First-principles data

LAK on r²SCAN geometries predicts that an In atom (neighbours O at 2.06, 2.10, 2.10, 2.12 and 2.27 Å; nearest metal Zn at 2.99 Å; 5.24 Å from the defect) at an O vacancy (charge +1; the missing O was bonded to 2 Ga and 1 Zn; nearest metals Ga at 1.8 Å, Zn at 2.1 Å, Ga at 2.2 Å, Zn at 2.8 Å and Ga at 3.2 Å) in amorphous In-Ga-Zn oxide (In:Ga:Zn = 2:3:1) (remark: not checked against measurements; a learned potential made the glass; it may ionize in a larger cell; the isotropic part lacks core polarization; this form is never the stable one in HSE06) has an A_iso(¹¹⁵In) of 142 MHz, a principal value of A(¹¹⁵In) with the smallest magnitude of 138 MHz, a ¹¹⁵In HFCC (intermediate-magnitude principal component) of 138 MHz and a ¹¹⁵In A-tensor principal value (largest by absolute value) of 152 MHz.
LAK on r²SCAN geometries predicts that an In atom (neighbours O at 2.06, 2.10, 2.13, 2.18 and 2.23 Å; H at 2.30 Å; nearest metal Ga at 2.90 Å; 2.3 Å from the defect) at interstitial H (charge 0; as H on metal; nearest metals In at 2.3 Å, In at 2.5 Å, In at 2.6 Å, Ga at 2.7 Å and In at 2.8 Å) in amorphous InGaZnO4 of low density (4.75 g/cm³) (remark: a learned potential made the glass; the structure isn't a minimum in HSE06; the isotropic part lacks core polarization; this form is never the stable one in HSE06) has an A_iso(¹¹⁵In) of -205 MHz, a principal value of A(¹¹⁵In) with the smallest magnitude of -192 MHz, a ¹¹⁵In HFCC (intermediate-magnitude principal component) of -210 MHz and a ¹¹⁵In A-tensor principal value (largest by absolute value) of -214 MHz.
LAK on r²SCAN geometries gives an In atom (neighbours O at 2.05, 2.11, 2.12, 2.15 and 2.28 Å; nearest metal Ga at 3.01 Å; 2.59 Å from the defect) at an O vacancy (charge +1; the missing O was bonded to 3 In and 1 Ga; nearest metals Ga at 1.9 Å, In at 2.3 Å, In at 2.6 Å, In at 2.6 Å and Ga at 3.2 Å) in a-InGaZnO (In:Ga:Zn = 1:4:1) (remark: not checked against measurements; a learned potential made the glass; the isotropic part lacks core polarization; this form is never the stable one in HSE06) an A_iso(¹¹⁵In) of 90.0 MHz, a principal value of A(¹¹⁵In) with the smallest magnitude of 85.0 MHz, a ¹¹⁵In HFCC (intermediate-magnitude principal component) of 88.0 MHz and a ¹¹⁵In A-tensor principal value (largest by absolute value) of 98.0 MHz.
r²SCAN gives an In atom (neighbours O at 2.05, 2.10, 2.10, 2.20 and 2.20 Å; nearest metal Zn at 2.98 Å; 5.02 Å from the defect) at an O vacancy (charge +1; the missing O was bonded to 3 In and 1 Ga; nearest metals In at 2.0 Å, In at 2.2 Å, In at 2.3 Å, Ga at 2.9 Å and Zn at 3.2 Å) in amorphous In-Ga-Zn oxide (In:Ga:Zn = 3:1:2) (remark: not checked against measurements; a learned potential made the glass; this method's Ga and In couplings were 30 to 70% too small in two measured radicals; the isotropic part lacks core polarization; this form is never the stable one in HSE06) an A_iso(¹¹⁵In) of 33.6 MHz, a principal value of A(¹¹⁵In) with the smallest magnitude of 32.2 MHz, a ¹¹⁵In HFCC (intermediate-magnitude principal component) of 32.4 MHz and a ¹¹⁵In A-tensor principal value (largest by absolute value) of 36.3 MHz.
HSE06 on r²SCAN geometries predicts that an In atom (neighbours O at 2.06, 2.16, 2.18 and 2.29 Å; nearest metal Zn at 3.00 Å; 2.11 Å from the defect) with the most spin in its sphere at an O vacancy (charge +1; the missing O was bonded to 3 In and 1 Zn; nearest metals Zn at 2.0 Å, In at 2.1 Å, In at 2.6 Å, In at 3.1 Å and Zn at 3.6 Å) in amorphous In-Ga-Zn oxide (In:Ga:Zn = 4:2:3) (remark: not checked against measurements; a learned potential made the glass; it may ionize in a larger cell; this method's Ga and In couplings were 30 to 70% too small in two measured radicals; the isotropic part lacks core polarization; this form is never the stable one in HSE06) has an A_iso(¹¹⁵In) of 2928 MHz, a principal value of A(¹¹⁵In) with the smallest magnitude of 2876 MHz, a ¹¹⁵In HFCC (intermediate-magnitude principal component) of 2880 MHz and a ¹¹⁵In A-tensor principal value (largest by absolute value) of 3027 MHz.
HSE06 on r²SCAN geometries gives an In atom (neighbours O at 2.11, 2.14, 2.16 and 2.21 Å; nearest metal In at 2.90 Å; 2.14 Å from the defect) with the most spin in its sphere at an O vacancy holding one H (charge 0; as H on metal; the missing O was bonded to 2 In and 1 Ga; nearest metals In at 2.0 Å, In at 2.1 Å, In at 3.4 Å, In at 3.5 Å and In at 3.7 Å) in amorphous In-Ga oxide (In:Ga = 3:1) (remark: not checked against measurements; a learned potential made the glass; this method's Ga and In couplings were 30 to 70% too small in two measured radicals; the isotropic part lacks core polarization; this form is never the stable one in HSE06) an A_iso(¹¹⁵In) of 2695 MHz, a principal value of A(¹¹⁵In) with the smallest magnitude of 2620 MHz, a ¹¹⁵In HFCC (intermediate-magnitude principal component) of 2623 MHz and a ¹¹⁵In A-tensor principal value (largest by absolute value) of 2840 MHz.
LAK on r²SCAN geometries gives an In atom (neighbours O at 2.10, 2.11, 2.12, 2.14 and 2.18 Å; nearest metal Zn at 2.96 Å; 4.4 Å from the defect) at an O vacancy (charge +1; the missing O was bonded to 1 In and 3 Zn; nearest metals Zn at 1.8 Å, In at 2.0 Å, Zn at 2.5 Å, Zn at 2.8 Å and Zn at 3.7 Å) in a-InGaZnO (In:Ga:Zn = 5:1:6) (remark: not checked against measurements; a learned potential made the glass; it may ionize in a larger cell; the isotropic part lacks core polarization; this form is never the stable one in HSE06) an A_iso(¹¹⁵In) of 41.2 MHz, a principal value of A(¹¹⁵In) with the smallest magnitude of 39.9 MHz, a ¹¹⁵In HFCC (intermediate-magnitude principal component) of 40.3 MHz and a ¹¹⁵In A-tensor principal value (largest by absolute value) of 43.4 MHz.
r²SCAN predicts that an In atom (neighbours O at 2.10, 2.19, 2.23, 2.27, 2.31, 2.49 and 2.62 Å; nearest metal Ga at 3.13 Å; 4.01 Å from the defect) at an O vacancy (charge +1; the missing O was bonded to 2 In and 1 Ga; nearest metals Ga at 2.0 Å, In at 2.1 Å, In at 2.2 Å, Ga at 3.7 Å and In at 3.7 Å) in amorphous In-Ga mixed oxide with a molar In-to-Ga ratio of 1:1 (remark: not checked against measurements; a learned potential made the glass; this method's Ga and In couplings were 30 to 70% too small in two measured radicals; the isotropic part lacks core polarization; this form is never the stable one in HSE06) has an A_iso(¹¹⁵In) of 100 MHz, a principal value of A(¹¹⁵In) with the smallest magnitude of 100 MHz, a ¹¹⁵In HFCC (intermediate-magnitude principal component) of 100 MHz and a ¹¹⁵In A-tensor principal value (largest by absolute value) of 102 MHz.
r²SCAN predicts that an In atom (neighbours O at 2.09, 2.12, 2.19, 2.24 and 2.33 Å; H at 2.07 Å; nearest metal Zn at 3.05 Å; 2.07 Å from the defect) at interstitial H (charge 0; as H on metal; nearest metals Zn at 1.7 Å, In at 2.1 Å, Zn at 2.6 Å, In at 2.8 Å and In at 3.0 Å) in a-InGaZnO (In:Ga:Zn = 2:1:1) (remark: a learned potential made the glass; the structure isn't a minimum in HSE06; this method's Ga and In couplings were 30 to 70% too small in two measured radicals; the isotropic part lacks core polarization; this form is never the stable one in HSE06) has an A_iso(¹¹⁵In) of -121 MHz, a principal value of A(¹¹⁵In) with the smallest magnitude of -102 MHz, a ¹¹⁵In HFCC (intermediate-magnitude principal component) of -128 MHz and a ¹¹⁵In A-tensor principal value (largest by absolute value) of -131 MHz.
r²SCAN predicts that an In atom (neighbours O at 2.14, 2.15, 2.27 and 2.30 Å; nearest metal Zn at 3.29 Å; 2.18 Å from the defect) with the most spin in its sphere at an O vacancy (charge +1; the missing O was bonded to 1 In and 3 Zn; nearest metals In at 2.2 Å, Zn at 2.2 Å, Zn at 2.3 Å, Zn at 2.5 Å and Zn at 3.7 Å) in amorphous In-Ga-Zn oxide (In:Ga:Zn = 2:1:2) (remark: not checked against measurements; a learned potential made the glass; it may ionize in a larger cell; this method's Ga and In couplings were 30 to 70% too small in two measured radicals; the isotropic part lacks core polarization; this form is never the stable one in HSE06) has an A_iso(¹¹⁵In) of 4689 MHz, a principal value of A(¹¹⁵In) with the smallest magnitude of 4620 MHz, a ¹¹⁵In HFCC (intermediate-magnitude principal component) of 4625 MHz and a ¹¹⁵In A-tensor principal value (largest by absolute value) of 4822 MHz.
r²SCAN gives an In atom (neighbours O at 2.08, 2.09, 2.13, 2.14, 2.33 and 2.64 Å; nearest metal Ga at 3.02 Å; 4.97 Å from the defect) at an O vacancy (charge +1; the missing O was bonded to 1 In and 2 Zn; nearest metals Zn at 1.6 Å, In at 2.0 Å, Zn at 2.5 Å, Zn at 3.3 Å and Zn at 3.4 Å) in amorphous In-Ga-Zn oxide (In:Ga:Zn = 2:1:3) (remark: not checked against measurements; a learned potential made the glass; the structure isn't a minimum in HSE06; it may ionize in a larger cell; this method's Ga and In couplings were 30 to 70% too small in two measured radicals; the isotropic part lacks core polarization; this form is never the stable one in HSE06) an A_iso(¹¹⁵In) of 92.4 MHz, a principal value of A(¹¹⁵In) with the smallest magnitude of 90.1 MHz, a ¹¹⁵In HFCC (intermediate-magnitude principal component) of 90.6 MHz and a ¹¹⁵In A-tensor principal value (largest by absolute value) of 96.5 MHz.
r²SCAN gives an In atom (neighbours O at 2.10, 2.10, 2.23, 2.24, 2.40 and 2.44 Å; nearest metal Ga at 3.07 Å; 3.75 Å from the defect) at an O vacancy (charge +1; the missing O was bonded to 1 In and 3 Ga; nearest metals Ga at 1.6 Å, Ga at 1.8 Å, Ga at 2.3 Å, In at 2.4 Å and Ga at 3.2 Å) in a-InGaZnO (In:Ga:Zn = 1:3:2) (remark: not checked against measurements; a learned potential made the glass; this method's Ga and In couplings were 30 to 70% too small in two measured radicals; the isotropic part lacks core polarization; this form is never the stable one in HSE06) an A_iso(¹¹⁵In) of 59.2 MHz, a principal value of A(¹¹⁵In) with the smallest magnitude of 58.4 MHz, a ¹¹⁵In HFCC (intermediate-magnitude principal component) of 58.5 MHz and a ¹¹⁵In A-tensor principal value (largest by absolute value) of 60.8 MHz.
HSE06 on r²SCAN geometries gives an In atom (neighbours O at 2.06, 2.09, 2.09, 2.15 and 2.20 Å; nearest metal Zn at 3.01 Å; 4.21 Å from the defect) at interstitial H (charge 0; as H on metal; nearest metals Zn at 1.7 Å, In at 2.2 Å, Zn at 2.3 Å, In at 2.6 Å and Zn at 2.9 Å) in amorphous In-Zn oxide (In:Zn = 1:1) (remark: a learned potential made the glass; the structure isn't a minimum in HSE06; this method's Ga and In couplings were 30 to 70% too small in two measured radicals; the isotropic part lacks core polarization; this form is never the stable one in HSE06) an A_iso(¹¹⁵In) of -31.7 MHz, a principal value of A(¹¹⁵In) with the smallest magnitude of -27.1 MHz, a ¹¹⁵In HFCC (intermediate-magnitude principal component) of -33.3 MHz and a ¹¹⁵In A-tensor principal value (largest by absolute value) of -34.7 MHz.
HSE06 on r²SCAN geometries predicts that an In atom (neighbours O at 2.11, 2.12, 2.16, 2.16 and 2.21 Å; nearest metal Zn at 3.12 Å; 3.65 Å from the defect) at an O vacancy holding one H (charge 0; as H on metal; the missing O was bonded to 3 In and 1 Ga; nearest metals Ga at 2.2 Å, In at 2.4 Å, In at 2.5 Å, In at 2.6 Å and Zn at 3.1 Å) in amorphous In-Ga-Zn oxide (In:Ga:Zn = 1:2:1) (remark: not checked against measurements; a learned potential made the glass; it may ionize in a larger cell; this method's Ga and In couplings were 30 to 70% too small in two measured radicals; the isotropic part lacks core polarization; this form is never the stable one in HSE06) has an A_iso(¹¹⁵In) of 67.8 MHz, a principal value of A(¹¹⁵In) with the smallest magnitude of 66.9 MHz, a ¹¹⁵In HFCC (intermediate-magnitude principal component) of 67.4 MHz and a ¹¹⁵In A-tensor principal value (largest by absolute value) of 69.1 MHz.
HSE06 on r²SCAN geometries gives an In atom (neighbours O at 2.12, 2.16, 2.16, 2.17, 2.24 and 2.29 Å; nearest metal Ga at 3.16 Å; 5.08 Å from the defect) at an O vacancy (charge +1; the missing O was bonded to 2 In and 2 Ga; nearest metals Ga at 1.7 Å, In at 2.0 Å, In at 2.4 Å, Ga at 2.5 Å and Ga at 3.4 Å) in amorphous In-Ga oxide (In:Ga = 1:2) (remark: not checked against measurements; a learned potential made the glass; this method's Ga and In couplings were 30 to 70% too small in two measured radicals; the isotropic part lacks core polarization; this form is never the stable one in HSE06) an A_iso(¹¹⁵In) of 71.5 MHz, a principal value of A(¹¹⁵In) with the smallest magnitude of 69.1 MHz, a ¹¹⁵In HFCC (intermediate-magnitude principal component) of 69.3 MHz and a ¹¹⁵In A-tensor principal value (largest by absolute value) of 76.2 MHz.
LAK on r²SCAN geometries predicts that an In atom (neighbours O at 2.08, 2.14, 2.14, 2.18 and 2.24 Å; nearest metal Zn at 2.93 Å; 7.38 Å from the defect) at an O vacancy (charge +1; the missing O was bonded to 1 In and 3 Zn; nearest metals In at 2.2 Å, Zn at 2.4 Å, Zn at 2.5 Å, Zn at 2.6 Å and Zn at 3.3 Å) in amorphous In-Zn oxide (In:Zn = 1:2) (remark: not checked against measurements; a learned potential made the glass; the structure isn't a minimum in HSE06; it may ionize in a larger cell; the isotropic part lacks core polarization; this form is never the stable one in HSE06) has an A_iso(¹¹⁵In) of 13.1 MHz, a principal value of A(¹¹⁵In) with the smallest magnitude of 12.8 MHz, a ¹¹⁵In HFCC (intermediate-magnitude principal component) of 12.8 MHz and a ¹¹⁵In A-tensor principal value (largest by absolute value) of 13.7 MHz.
HSE06 on r²SCAN geometries gives an In atom (neighbours O at 2.08, 2.08, 2.12, 2.14 and 2.18 Å; nearest metal Zn at 3.09 Å; 4.63 Å from the defect) at an O vacancy (charge +1; the missing O was bonded to 3 In; nearest metals In at 2.0 Å, In at 2.1 Å, In at 2.9 Å, In at 3.2 Å and In at 3.7 Å) in amorphous In-Zn oxide (In:Zn = 2:1) (remark: not checked against measurements; a learned potential made the glass; it may ionize in a larger cell; this method's Ga and In couplings were 30 to 70% too small in two measured radicals; the isotropic part lacks core polarization; this form is never the stable one in HSE06) an A_iso(¹¹⁵In) of 110 MHz, a principal value of A(¹¹⁵In) with the smallest magnitude of 108 MHz, a ¹¹⁵In HFCC (intermediate-magnitude principal component) of 108 MHz and a ¹¹⁵In A-tensor principal value (largest by absolute value) of 113 MHz.
LAK on r²SCAN geometries gives an In atom (neighbours O at 2.04, 2.09, 2.11, 2.28 and 2.45 Å; nearest metal Ga at 2.90 Å; 3.59 Å from the defect) at an O vacancy (charge +1; the missing O was bonded to 1 In, 1 Ga and 1 Zn; nearest metals Ga at 2.1 Å, In at 2.1 Å, Zn at 2.5 Å, Zn at 3.2 Å and Ga at 3.4 Å) in a-InGaZnO (In:Ga:Zn = 1:3:6) (remark: not checked against measurements; a learned potential made the glass; the isotropic part lacks core polarization; this form is never the stable one in HSE06) an A_iso(¹¹⁵In) of 45.2 MHz, a principal value of A(¹¹⁵In) with the smallest magnitude of 44.2 MHz, a ¹¹⁵In HFCC (intermediate-magnitude principal component) of 44.5 MHz and a ¹¹⁵In A-tensor principal value (largest by absolute value) of 46.8 MHz.
r²SCAN predicts that an In atom (neighbours O at 2.05, 2.13, 2.20, 2.21 and 2.37 Å; H at 2.20 Å; nearest metal In at 3.09 Å; 2.2 Å from the defect) at interstitial H (charge 0; as H on metal; nearest metals Zn at 1.7 Å, In at 2.2 Å, Zn at 2.6 Å, Ga at 3.0 Å and Ga at 3.2 Å) in a-InGaZnO (In:Ga:Zn = 5:1:3) (remark: a learned potential made the glass; the structure isn't a minimum in HSE06; this method's Ga and In couplings were 30 to 70% too small in two measured radicals; the isotropic part lacks core polarization; this form is never the stable one in HSE06) has an A_iso(¹¹⁵In) of -125 MHz, a principal value of A(¹¹⁵In) with the smallest magnitude of -107 MHz, a ¹¹⁵In HFCC (intermediate-magnitude principal component) of -133 MHz and a ¹¹⁵In A-tensor principal value (largest by absolute value) of -134 MHz.
r²SCAN predicts that the metal with the most spin at an O vacancy (charge +1) in amorphous In-Ga mixed oxide with a molar In-to-Ga ratio of 1:5 (remark: not checked against measurements; a learned potential made the glass; this method's Ga and In couplings were 30 to 70% too small in two measured radicals; the isotropic part lacks core polarization; such forms are almost never the stable ones; some sites may ionize in a larger cell) has an isotropic ¹¹⁵In hyperfine coupling (mean over 4 sites where that is In) of 2930 MHz, a lowest ¹¹⁵In Fermi contact hyperfine coupling over 4 sites where the metal in question is In of 2028 MHz, an isotropic ¹¹⁵In HFCC (maximum over 4 sites with In as that atom) of 3815 MHz and a scatter (1σ) of the isotropic ¹¹⁵In hyperfine coupling (over 4 sites where that is In) of 735 MHz.
r²SCAN predicts that an In atom (neighbours O at 2.06, 2.10, 2.11 and 2.12 Å; H at 2.41 Å; nearest metal In at 3.48 Å; 2.41 Å from the defect) at an O vacancy holding two H (charge +1; as two H on metals; the missing O was bonded to 3 In; nearest metals In at 2.1 Å, In at 2.1 Å, In at 2.2 Å, Zn at 3.3 Å and Zn at 3.4 Å) in amorphous In-Zn mixed oxide with a molar In-to-Zn ratio of 5:1 (remark: a learned potential made the glass; the structure isn't a minimum in HSE06; this method's Ga and In couplings were 30 to 70% too small in two measured radicals; the isotropic part lacks core polarization; this form is never the stable one in HSE06) has an A_iso(¹¹⁵In) of -111 MHz, a principal value of A(¹¹⁵In) with the smallest magnitude of -104 MHz, a ¹¹⁵In HFCC (intermediate-magnitude principal component) of -113 MHz and a ¹¹⁵In A-tensor principal value (largest by absolute value) of -115 MHz.
LAK on r²SCAN geometries predicts that an In atom (neighbours O at 2.03, 2.03, 2.08 and 2.12 Å; nearest metal Zn at 3.13 Å; 2.14 Å from the defect) at an O vacancy (charge +1; the missing O was bonded to 1 In and 3 Zn; nearest metals Zn at 1.7 Å, Zn at 1.9 Å, In at 2.1 Å, Zn at 2.5 Å and Ga at 3.6 Å) in a-InGaZnO (In:Ga:Zn = 1:1:4) (remark: not checked against measurements; a learned potential made the glass; it may ionize in a larger cell; the isotropic part lacks core polarization; this form is never the stable one in HSE06) has an A_iso(¹¹⁵In) of 320 MHz, a principal value of A(¹¹⁵In) with the smallest magnitude of 294 MHz, a ¹¹⁵In HFCC (intermediate-magnitude principal component) of 299 MHz and a ¹¹⁵In A-tensor principal value (largest by absolute value) of 369 MHz.
r²SCAN gives an In atom (neighbours O at 2.12, 2.15, 2.21, 2.27, 2.29 and 2.38 Å; nearest metal In at 3.39 Å; 5.1 Å from the defect) at an O vacancy (charge +1; the missing O was bonded to 2 Ga and 1 Zn; nearest metals Ga at 1.8 Å, Ga at 1.9 Å, Zn at 2.1 Å, Ga at 3.2 Å and In at 3.5 Å) in a-InGaZnO (In:Ga:Zn = 10:1:1) (remark: not checked against measurements; a learned potential made the glass; it may ionize in a larger cell; this method's Ga and In couplings were 30 to 70% too small in two measured radicals; the isotropic part lacks core polarization; this form is never the stable one in HSE06) an A_iso(¹¹⁵In) of 123 MHz, a principal value of A(¹¹⁵In) with the smallest magnitude of 122 MHz, a ¹¹⁵In HFCC (intermediate-magnitude principal component) of 122 MHz and a ¹¹⁵In A-tensor principal value (largest by absolute value) of 126 MHz.
LAK on r²SCAN geometries predicts that an In atom (neighbours O at 2.09, 2.09, 2.10, 2.19 and 2.51 Å; nearest metal Zn at 3.16 Å; 4.92 Å from the defect) at an O vacancy (charge +1; the missing O was bonded to 2 In and 2 Zn; nearest metals In at 2.0 Å, Zn at 2.1 Å, In at 2.5 Å, Zn at 2.6 Å and Zn at 3.4 Å) in amorphous In-Zn oxide (In:Zn = 1:5) (remark: not checked against measurements; a learned potential made the glass; it may ionize in a larger cell; the isotropic part lacks core polarization; this form is never the stable one in HSE06) has an A_iso(¹¹⁵In) of 71.8 MHz, a principal value of A(¹¹⁵In) with the smallest magnitude of 70.8 MHz, a ¹¹⁵In HFCC (intermediate-magnitude principal component) of 70.8 MHz and a ¹¹⁵In A-tensor principal value (largest by absolute value) of 73.8 MHz.
HSE06 on r²SCAN geometries predicts that the metal with the most spin at an O vacancy (charge +1) in amorphous In-Zn oxide (In:Zn = 1:3) (remark: not checked against measurements; a learned potential made the glass; this method's Ga and In couplings were 30 to 70% too small in two measured radicals; the isotropic part lacks core polarization; such forms are almost never the stable ones; most sites may ionize in a larger cell) has an isotropic ¹¹⁵In hyperfine coupling (mean over 6 sites where that is In) of 3333 MHz, a lowest ¹¹⁵In Fermi contact hyperfine coupling over 6 sites where the metal in question is In of 2158 MHz, an isotropic ¹¹⁵In HFCC (maximum over 6 sites with In as that atom) of 4388 MHz and a scatter (1σ) of the isotropic ¹¹⁵In hyperfine coupling (over 6 sites where that is In) of 791 MHz.
r²SCAN gives an In atom (neighbours O at 2.08, 2.16, 2.20, 2.25, 2.26 and 2.30 Å; nearest metal In at 3.09 Å; 4.39 Å from the defect) at an O vacancy holding two H (charge +1; as H2; the missing O was bonded to 2 In, 1 Ga and 1 Zn; nearest metals Ga at 2.0 Å, Zn at 2.6 Å, In at 2.8 Å, In at 3.1 Å and In at 3.6 Å) in a-InGaZnO (In:Ga:Zn = 3:2:1) (remark: not checked against measurements; a learned potential made the glass; it may ionize in a larger cell; this method's Ga and In couplings were 30 to 70% too small in two measured radicals; the isotropic part lacks core polarization; this form is never the stable one in HSE06) an A_iso(¹¹⁵In) of 60.8 MHz, a principal value of A(¹¹⁵In) with the smallest magnitude of 59.4 MHz, a ¹¹⁵In HFCC (intermediate-magnitude principal component) of 59.9 MHz and a ¹¹⁵In A-tensor principal value (largest by absolute value) of 63.2 MHz.